{"compound": "amorphous In2O3", "system": "H atom (neighbours In at 1.83 Å (which has 4 O), In at 2.13 Å (5 O), In at 2.39 Å (4 O); nearest O at 2.76 and 2.79 Å) at an O vacancy holding one H (charge +1; as H on metal; the missing O was bonded to 4 In; nearest metals In at 2.0 Å, In at 2.3 Å, In at 2.4 Å, In at 2.8 Å and In at 4.0 Å)", "method": "LAK on r2SCAN geometries", "remark": "such values missed their lab check, which had only other elements; a learned potential made the glass", "quadrupole coupling C_Q of ²H [MHz]": 0.042, "field-gradient asymmetry η": 0.51}
{"compound": "Ga2O3 in the amorphous phase", "system": "H atom (of a hydroxyl; nearest O at 0.976 and 1.94 Å; its O has Ga at 1.91 Å (which has 4 O), Ga at 2.05 Å (6 O), Ga at 2.30 Å (6 O)) at interstitial H (charge +1; as a hydroxyl; nearest metals Ga at 2.3 Å, Ga at 2.4 Å, Ga at 2.7 Å, Ga at 2.7 Å and Ga at 3.0 Å)", "method": "r2SCAN", "remark": "such values missed their lab check, which had only other elements; a learned potential made the glass", "quadrupole coupling C_Q of ²H [MHz]": 0.261, "field-gradient asymmetry η": 0.06}
{"compound": "amorphous indium-zinc oxide (5:1 In:Zn)", "system": "H atom (of a hydroxyl; nearest O at 0.995 and 1.75 Å; its O has In at 2.17 Å (which has 5 O), In at 2.25 Å (6 O), In at 2.28 Å (6 O)) at interstitial H (charge -1; as a hydroxyl; nearest metals In at 2.6 Å, In at 2.6 Å, In at 2.7 Å, Zn at 2.9 Å and In at 2.9 Å)", "method": "r2SCAN", "remark": "such values missed their lab check, which had only other elements; a learned potential made the glass; it may ionize in a larger cell; metals trap two of the electrons, and in HSE06 such forms are almost never as stable as charge +1; includes a lasting rearrangement of the glass", "quadrupole coupling C_Q of ²H [MHz]": 0.207, "field-gradient asymmetry η": 0.04}
{"compound": "amorphous In-Ga-Zn-O (In:Ga:Zn = 1:4:1)", "system": "H atom (of a hydroxyl; nearest O at 0.983 and 1.62 Å; its O has Ga at 1.96 Å (which has 6 O), Zn at 2.01 Å (4 O), Ga at 2.13 Å (5 O)) at interstitial H (charge -1; as a hydroxyl; nearest metals Zn at 2.4 Å, Ga at 2.4 Å, Ga at 2.4 Å, Ga at 2.5 Å and Ga at 2.7 Å)", "method": "LAK on r2SCAN geometries", "remark": "such values missed their lab check, which had only other elements; a learned potential made the glass; metals trap two of the electrons, and in HSE06 such forms are almost never as stable as charge +1; includes a lasting rearrangement of the glass", "quadrupole coupling C_Q of ²H [MHz]": 0.218, "field-gradient asymmetry η": 0.01}
{"compound": "amorphous In-Ga-Zn-O (In:Ga:Zn = 1:1:2)", "system": "H atom (neighbours Zn at 1.64 Å (which has 3 O), Zn at 1.78 Å (4 O); nearest O at 2.44 and 2.52 Å) at an O vacancy with one H 2.1 Å away (charge -1; as H on metal; the missing O was bonded to 2 Ga and 1 Zn; the metals nearest to the vacant site are Ga at 1.4 Å, Ga at 1.4 Å, Zn at 2.1 Å, In at 3.1 Å and Zn at 3.1 Å)", "method": "HSE06 on r2SCAN geometries", "remark": "such values missed their lab check, which had only other elements; a learned potential made the glass; metals trap two of the electrons, and in HSE06 such forms are almost never as stable as charge +1; the sign means little, as η is near 1", "quadrupole coupling C_Q of ²H [MHz]": 0.041, "field-gradient asymmetry η": 0.91}
{"compound": "amorphous In-Ga-Zn-O (In:Ga:Zn = 10:1:1)", "system": "H atom (neighbours Ga at 1.64 Å (which has 3 O), Zn at 1.87 Å (4 O); nearest O at 2.70 and 2.71 Å) at an O vacancy holding two H (charge +2; as one H on metal and a hydroxyl; the missing O was bonded to 2 Ga and 1 Zn; nearest metals Ga at 1.8 Å, Zn at 1.9 Å, Ga at 2.8 Å, Ga at 3.2 Å and In at 3.5 Å)", "method": "r2SCAN", "remark": "such values missed their lab check, which had only other elements; a learned potential made the glass", "quadrupole coupling C_Q of ²H [MHz]": 0.064, "field-gradient asymmetry η": 0.22}
{"compound": "amorphous In-Zn oxide (In:Zn = 2:1)", "system": "H atom (neighbours In at 1.79 Å (which has 4 O), In at 2.20 Å (5 O); nearest O at 2.77 and 2.83 Å) at an O vacancy holding one H (charge +1; as H on metal; the missing O was bonded to 4 In; nearest metals In at 2.1 Å, In at 2.2 Å, In at 2.4 Å, In at 2.8 Å and Zn at 3.7 Å)", "method": "LAK on r2SCAN geometries", "remark": "such values missed their lab check, which had only other elements; a learned potential made the glass; the structure isn't a minimum in HSE06", "quadrupole coupling C_Q of ²H [MHz]": 0.067, "field-gradient asymmetry η": 0.09}
{"compound": "amorphous In-Ga-Zn-O (In:Ga:Zn = 3:2:1)", "system": "H atom (neighbours Ga at 1.66 Å (which has 3 O), Zn at 1.96 Å (4 O), In at 2.43 Å (5 O); nearest O at 2.54 and 2.58 Å) at an O vacancy holding one H (charge +1; as H on metal; the missing O was bonded to 2 In, 1 Ga and 1 Zn; nearest metals Ga at 1.9 Å, Zn at 2.1 Å, In at 2.3 Å, In at 2.7 Å and In at 3.2 Å)", "method": "HSE06 on r2SCAN geometries", "remark": "such values missed their lab check, which had only other elements; a learned potential made the glass", "quadrupole coupling C_Q of ²H [MHz]": 0.063, "field-gradient asymmetry η": 0.30}
{"compound": "amorphous In-Ga-Zn-O (In:Ga:Zn = 2:1:2)", "system": "H atom (of a hydroxyl; nearest O at 0.980 and 2.50 Å; its O has Zn at 2.00 Å (which has 4 O), Zn at 2.05 Å (4 O), Zn at 2.06 Å (4 O)) at interstitial H (charge -1; as a hydroxyl; nearest metals Zn at 2.3 Å, Zn at 2.4 Å, In at 2.4 Å, Zn at 2.5 Å and Ga at 3.3 Å)", "method": "LAK on r2SCAN geometries", "remark": "such values missed their lab check, which had only other elements; a learned potential made the glass; it may ionize in a larger cell; metals trap two of the electrons, and in HSE06 such forms are almost never as stable as charge +1", "quadrupole coupling C_Q of ²H [MHz]": 0.262, "field-gradient asymmetry η": 0.02}
{"compound": "amorphous gallium-zinc oxide (5:1 Ga:Zn)", "system": "H atom (neighbours Ga at 1.53 Å (which has 3 O); nearest O at 2.49 and 2.75 Å) at an O vacancy holding one H (charge +1; as H on metal; the missing O was bonded to 3 Ga; nearest metals Ga at 1.7 Å, Ga at 2.7 Å, Ga at 2.8 Å, Ga at 3.1 Å and Ga at 3.4 Å)", "method": "LAK on r2SCAN geometries", "remark": "such values missed their lab check, which had only other elements; a learned potential made the glass", "quadrupole coupling C_Q of ²H [MHz]": 0.088, "field-gradient asymmetry η": 0.08}
{"compound": "amorphous In-Ga-Zn-O (In:Ga:Zn = 5:1:6)", "system": "H atom (neighbours Zn at 1.64 Å (which has 3 O), Zn at 1.74 Å (3 O); nearest O at 2.65 and 2.88 Å) at an O vacancy holding one H (charge +1; as H on metal; the missing O was bonded to 1 In and 2 Zn; nearest metals Zn at 1.9 Å, Zn at 2.0 Å, In at 2.3 Å, Zn at 2.8 Å and Zn at 3.1 Å)", "method": "LAK on r2SCAN geometries", "remark": "such values missed their lab check, which had only other elements; a learned potential made the glass; includes a lasting rearrangement of the glass", "quadrupole coupling C_Q of ²H [MHz]": 0.074, "field-gradient asymmetry η": 0.25}
{"compound": "amorphous indium-gallium oxide (1:2 In:Ga)", "system": "H atom (of a hydroxyl; nearest O at 0.971 and 2.10 Å; its O has Ga at 2.03 Å (which has 5 O), Ga at 2.03 Å (5 O), In at 2.15 Å (6 O); H at 2.13 Å) at an O vacancy holding two H (charge +2; as one H on metal and a hydroxyl; the missing O was bonded to 2 In and 1 Ga; nearest metals Ga at 1.9 Å, In at 2.7 Å, Ga at 3.0 Å, Ga at 3.2 Å and In at 3.4 Å)", "method": "HSE06 on r2SCAN geometries", "remark": "such values missed their lab check, which had only other elements; a learned potential made the glass", "quadrupole coupling C_Q of ²H [MHz]": 0.278, "field-gradient asymmetry η": 0.07}
{"compound": "amorphous In-Ga-Zn oxide (In:Ga:Zn = 5:1:3)", "system": "H atom (neighbours Zn at 1.73 Å (which has 5 O), Zn at 2.03 Å (4 O); nearest O at 2.48 and 2.75 Å; H at 1.59 Å) at two interstitial H from a split H2 (charge 0; as one H on metal and a hydroxyl; the metals nearest to either H are Zn at 1.7 Å, Zn at 2.0 Å, In at 2.5 Å, In at 2.6 Å and In at 2.6 Å)", "method": "HSE06 on r2SCAN geometries", "remark": "such values missed their lab check, which had only other elements; a learned potential made the glass", "quadrupole coupling C_Q of ²H [MHz]": 0.039, "field-gradient asymmetry η": 0.38}
{"compound": "amorphous In-Ga-Zn oxide (In:Ga:Zn = 2:1:3)", "system": "H atom (of a hydroxyl; nearest O at 0.973 and 2.18 Å; its O has In at 2.12 Å (which has 4 O), In at 2.32 Å (5 O), In at 2.60 Å (6 O)) at interstitial H (charge +1; as a hydroxyl; nearest metals In at 2.5 Å, In at 2.7 Å, In at 2.8 Å, Zn at 2.9 Å and Zn at 3.1 Å)", "method": "LAK on r2SCAN geometries", "remark": "such values missed their lab check, which had only other elements; a learned potential made the glass", "quadrupole coupling C_Q of ²H [MHz]": 0.280, "field-gradient asymmetry η": 0.06}
{"compound": "amorphous In-Ga-Zn oxide (In:Ga:Zn = 3:1:2)", "system": "H atom (neighbours In at 1.70 Å (which has 4 O), Zn at 1.81 Å (5 O), In at 2.41 Å (4 O); nearest O at 2.17 and 2.50 Å) at an O vacancy with one H 2.3 Å away (charge -1; as H on metal; the missing O was bonded to 3 In and 1 Ga; the metals nearest to the vacant site are Ga at 1.8 Å, In at 2.1 Å, In at 2.3 Å, In at 2.7 Å and Zn at 3.0 Å)", "method": "r2SCAN", "remark": "such values missed their lab check, which had only other elements; a learned potential made the glass; the structure isn't a minimum in HSE06; it may ionize in a larger cell; metals trap two of the electrons, and in HSE06 such forms are almost never as stable as charge +1", "quadrupole coupling C_Q of ²H [MHz]": 0.083, "field-gradient asymmetry η": 0.28}
{"compound": "amorphous indium-zinc oxide (1:2 In:Zn)", "system": "H atom (neighbours Zn at 1.62 Å (which has 3 O), In at 2.04 Å (4 O); nearest O at 2.53 and 2.62 Å) at an O vacancy holding two H (charge 0; as two H on metals; the missing O was bonded to 1 In and 3 Zn; nearest metals Zn at 1.8 Å, In at 1.8 Å, Zn at 2.2 Å, Zn at 2.7 Å and In at 3.2 Å)", "method": "r2SCAN", "remark": "such values missed their lab check, which had only other elements; a learned potential made the glass", "quadrupole coupling C_Q of ²H [MHz]": 0.048, "field-gradient asymmetry η": 0.64}
{"compound": "amorphous In-Ga-Zn-O (In:Ga:Zn = 4:1:1)", "system": "H atom (neighbours Zn at 1.62 Å (which has 3 O), In at 2.14 Å (6 O); nearest O at 2.55 and 2.73 Å) at an O vacancy holding one H (charge -1; as H on metal; the missing O was bonded to 3 In and 1 Zn; nearest metals In at 1.9 Å, Zn at 2.2 Å, In at 2.3 Å, In at 2.5 Å and Ga at 3.2 Å)", "method": "HSE06 on r2SCAN geometries", "remark": "such values missed their lab check, which had only other elements; a learned potential made the glass; it may ionize in a larger cell; metals trap two of the electrons, and in HSE06 such forms are almost never as stable as charge +1", "quadrupole coupling C_Q of ²H [MHz]": 0.051, "field-gradient asymmetry η": 0.36}
{"compound": "amorphous In-Ga oxide (In:Ga = 2:1)", "system": "H atom (neighbours Ga at 1.74 Å (which has 3 O), In at 2.08 Å (5 O), In at 2.34 Å (5 O); nearest O at 2.61 and 2.75 Å) at an O vacancy holding two H (charge +2; as one H on metal and a hydroxyl; the missing O was bonded to 2 In and 1 Ga; nearest metals Ga at 1.9 Å, In at 2.2 Å, In at 2.2 Å, In at 3.4 Å and In at 3.7 Å)", "method": "LAK on r2SCAN geometries", "remark": "such values missed their lab check, which had only other elements; a learned potential made the glass", "quadrupole coupling C_Q of ²H [MHz]": 0.047, "field-gradient asymmetry η": 0.49}
{"compound": "amorphous indium-gallium oxide (3:1 In:Ga)", "system": "H atom (neighbours Ga at 1.65 Å (which has 3 O), In at 1.93 Å (4 O); nearest O at 2.46 and 2.48 Å) at an O vacancy with one H 3.7 Å away (charge -1; as H on metal; the missing O was bonded to 2 In and 1 Ga; the metals nearest to the vacant site are In at 2.0 Å, In at 2.0 Å, In at 3.4 Å, In at 3.4 Å and In at 3.5 Å)", "method": "LAK on r2SCAN geometries", "remark": "such values missed their lab check, which had only other elements; a learned potential made the glass; metals trap two of the electrons, and in HSE06 such forms are almost never as stable as charge +1", "quadrupole coupling C_Q of ²H [MHz]": 0.083, "field-gradient asymmetry η": 0.12}
{"compound": "amorphous In-Ga-Zn-O (In:Ga:Zn = 2:3:1)", "system": "H atom (neighbours Ga at 1.62 Å (which has 3 O), In at 2.25 Å (5 O); nearest O at 2.54 and 2.78 Å) at an O vacancy holding one H (charge +1; as H on metal; the missing O was bonded to 1 In and 2 Ga; nearest metals Ga at 1.8 Å, In at 2.2 Å, Ga at 2.5 Å, Ga at 3.4 Å and Ga at 3.8 Å)", "method": "HSE06 on r2SCAN geometries", "remark": "such values missed their lab check, which had only other elements; a learned potential made the glass", "quadrupole coupling C_Q of ²H [MHz]": 0.070, "field-gradient asymmetry η": 0.20}
{"compound": "amorphous In-Ga-Zn oxide (In:Ga:Zn = 3:1:1)", "system": "H atom (of a hydroxyl; nearest O at 0.984 and 1.72 Å; its O has In at 2.12 Å (which has 6 O), In at 2.28 Å (5 O)) at interstitial H (charge -1; as a hydroxyl; nearest metals Ga at 2.4 Å, In at 2.5 Å, In at 2.6 Å, Ga at 2.9 Å and In at 3.1 Å)", "method": "LAK on r2SCAN geometries", "remark": "such values missed their lab check, which had only other elements; a learned potential made the glass; it may ionize in a larger cell; metals trap two of the electrons, and in HSE06 such forms are almost never as stable as charge +1; includes a lasting rearrangement of the glass", "quadrupole coupling C_Q of ²H [MHz]": 0.229, "field-gradient asymmetry η": 0.11}
{"compound": "amorphous In-Ga-Zn oxide (In:Ga:Zn = 1:3:6)", "system": "H atom (neighbours In at 1.86 Å (which has 4 O), In at 2.30 Å (5 O); nearest O at 2.61 and 2.75 Å) at an O vacancy holding one H (charge +1; as H on metal; the missing O was bonded to 3 In and 1 Zn; nearest metals In at 2.2 Å, In at 2.5 Å, Zn at 2.5 Å, In at 2.5 Å and In at 3.0 Å)", "method": "r2SCAN", "remark": "such values missed their lab check, which had only other elements; a learned potential made the glass", "quadrupole coupling C_Q of ²H [MHz]": 0.037, "field-gradient asymmetry η": 0.43}
{"compound": "amorphous indium-gallium oxide (1:5 In:Ga)", "system": "H atom (neighbours Ga at 1.67 Å (which has 4 O), Ga at 1.82 Å (4 O); nearest O at 2.35 and 2.46 Å) at an O vacancy with two H 3.9 and 4.1 Å away (charge 0; as two H on metals; the missing O was bonded to 3 Ga; the metals nearest to the vacant site are Ga at 2.1 Å, Ga at 2.1 Å, Ga at 2.8 Å, Ga at 2.9 Å and Ga at 2.9 Å)", "method": "r2SCAN", "remark": "such values missed their lab check, which had only other elements; a learned potential made the glass; includes a lasting rearrangement of the glass", "quadrupole coupling C_Q of ²H [MHz]": 0.049, "field-gradient asymmetry η": 0.70}
{"compound": "amorphous gallium-zinc oxide (1:2 Ga:Zn)", "system": "H atom (neighbours Ga at 1.62 Å (which has 3 O), Zn at 1.97 Å (3 O); nearest O at 2.73 and 2.78 Å) at an O vacancy holding two H (charge 0; as two H on metals; the missing O was bonded to 1 Ga and 3 Zn; nearest metals Ga at 1.8 Å, Zn at 2.1 Å, Zn at 2.2 Å, Zn at 3.1 Å and Zn at 3.2 Å)", "method": "r2SCAN", "remark": "such values missed their lab check, which had only other elements; a learned potential made the glass; includes a lasting rearrangement of the glass", "quadrupole coupling C_Q of ²H [MHz]": 0.069, "field-gradient asymmetry η": 0.18}